Simulation summary

Compound  Case  Functional  Remark  Result
H-Si(110) surface with each top Si atom singly terminated  etch step (*Si)(*SiH)2SiBr + H2O(g) → (*Si)(*SiH)SiBr(OH) + *SiH2 (H2O breaking the Si-Si chain bond), simulation box with 1.25 nm² in-plane area  transition-state theory on RPBE//r2SCAN+rVV10  r2SCAN+rVV10 missed its lab check on barriers  log10 of the reaction rate per free site in s⁻¹ from the gas phase at 1 Torr and 25 °C -40.6; log10 of the reaction rate per free site in s⁻¹ from the gas phase at 1 Torr and 250 °C -22.2; log10 of the reaction rate per free site in s⁻¹ from the gas phase at 1 Torr and 600 °C -12.2
α-quartz SiO₂(101̄0) at 7.6 vicinal silanol groups/nm²  etch step (*O)2SiF2 + HF(g) → (*O)SiF3 + *OH (HF breaking the Si-O back bond; once the site has reacted with 1 HF), simulation box with 1.31 nm² in-plane area  transition-state theory on HSE06-D3(BJ)//r2SCAN+rVV10 with a CCSD(T) cluster correction  r2SCAN+rVV10 missed its lab check on barriers  log10 of the reaction rate per free site in s⁻¹ from the gas phase at 1 Torr and 250 °C -8.0; log10 of the reaction rate per free site in s⁻¹ from the gas phase at 1 Torr and 600 °C -3.8; log10 k (k in s⁻¹, reaction from the adsorbed state, 25 °C) -16.8; log10 k (k in s⁻¹, reaction from the adsorbed state, 250 °C) -4.3; log10 k (k in s⁻¹, reaction from the adsorbed state, 600 °C) 2.4